We ran HSE06 hybrid DFT on K4OBr2 (I4/mmm) and found that its calculated VBM–CBM gap is 2.20 eV. We ran r2SCAN meta-GGA on MnNi9Ga2 (P4/mmm) and found that its ΔEf is -0.25 eV/atom. When lithium nitrate (R-3c) is calculated with r2SCAN meta-GGA, the r2SCAN electronic dielectric constant is 2.60. We ran DFT (PBEsol) on the (100) surface of Nb4CoSi (P4/mcc) (no spin) and found that its surface formation energy is 2.89 J m-2.